Computed values

1. ordered Sc0.125Al0.875N (Cm): r2SCAN meta-GGA (remark: signs depend on the cell's orientation) electronic term of the EO tensor element r11 0.08 pm/V, electronic term of the EO tensor element r53 0.39 pm/V, electronic term of the EO tensor element r51 0.03 pm/V
2. Co9MgY2 (R3m): r2SCAN meta-GGA energy above the hull (EAH) 15 meV atom⁻¹, Fermi-level density of states 0.66 per eV per atom, band value of the electronic specific heat coefficient 18.7 mJ/(mol K²)
3. Ir5Mn (Amm2): r2SCAN+SOC magnetic anisotropy constant K 2.50 MJ/m³, magnetocrystalline energy 1.3 meV per magnetic atom
4. Ge2IrRuY2 (Pmc21), Mössbauer hyperfine parameters of 193Ir: r2SCAN meta-GGA quadrupolar splitting for Ir 1.31 mm/s, zz component of the Ir electric-field-gradient tensor in its principal axis system 8.34 ×10²¹ V/m², asymmetry parameter η of the Ir EFG tensor 0.33
5. CuLaNi4 (Cmmm): r2SCAN+SOC orbital magnetic moment of lanthanum with spins along the a axis -0.003 μ_B, m_orb(La) for M ∥ b -0.002 μ_B
6. Ba2HfMnTe5 (Cmc21): r2SCAN meta-GGA lowest magnon propagation speed 0.14 km s⁻¹
7. Ba2Ni2Zn (C2/m): r2SCAN+rVV10 volume per atom 28.4 Å³ per atom
8. BiPtSi (C2/m): r2SCAN meta-GGA zz component of the Pt electric-field-gradient tensor in its principal axis system -2.94 ×10²¹ V/m², asymmetry parameter η of the Pt EFG tensor 0.28
9. ordered Hg0.75Cd0.25S (I-42m), substitutional Mn impurity at the Cd site (MnCd), in the growth that favours it most: r2SCAN+rVV10 with HSE06 band edges formation energy in the +3 charge state with the Fermi level at the valence band maximum 0.26 eV, formation energy in the +2 charge state with the Fermi level at the valence band maximum -0.03 eV, formation energy in the +1 charge state with the Fermi level at the valence band maximum -0.08 eV, formation energy in the 0 charge state with the Fermi level at the valence band maximum 0.03 eV
10. CsF6IrTl (P312): r2SCAN meta-GGA magnitude of the Ir spin magnetic moment with spin-orbit coupling 0.08 μ_B
11. Cs2F6Ni (Fm-3m), mobile holes (h⁺): HSE06+SOC (remark: The holes are so heavy that they may hop rather than move in bands, which the calculation assumes) thermopower S with 1e+18 carriers/cm³ at 600 K 841 μV K⁻¹, thermopower S with 1e+19 carriers/cm³ at 600 K 643 μV K⁻¹, thermopower S with 1e+20 carriers/cm³ at 600 K 445 μV K⁻¹, thermopower S with 1e+21 carriers/cm³ at 600 K 251 μV K⁻¹
12. FeNb2Pd9 (P4/mmm): r2SCAN meta-GGA average Bader charge of Nb 1.50 e, average Bader charge of Fe 0.74 e, average Bader charge of Pd -0.42 e
13. H3O8VY3 (P21/m), at 300 K: r2SCAN+U phonon frequency at which cumulative κ_lat reaches 90% of the total 169 cm^-1
14. Mn2Co (I4/mmm): r2SCAN+SOC orbital magnetic moment of manganese with spins along c 0.011 μ_B, orbital magnetic moment of manganese with spins along the a axis 0.009 μ_B, orbital magnetic moment of cobalt with spins along the a axis 0.055 μ_B
15. CaZrGeO5 (P-1), neutral Zr vacancy, site 1b at 0 0 0.5, Zr-rich: r2SCAN meta-GGA formation energy without structural relaxation 19.45 eV
16. C12H16N4Na (C2/c): r2SCAN+rVV10 formation energy from the elements -0.09 eV atom⁻¹